Simulation summary

r²SCAN+D4 run on I3Sc in P63/mmc finished: E_f = -1.32 eV atom⁻¹; vs observed: I3Sc (R-3): formation enthalpy -531.7 kJ/mol (298 K)
optB86b-vdW run on BN in R-3m finished: E_f = -1.35 eV atom⁻¹; vs observed: BN (phase not stated): formation enthalpy -60.7 kcal/mol (powder, 298 K, combustion calorimetry)
HSE06 hybrid DFT run on AlRbS2 in C2/c finished: E_f = -1.44 eV atom⁻¹
r2SCAN meta-GGA run on Ca2Ge3Sr3 in I4cm finished: E_f = -0.67 eV atom⁻¹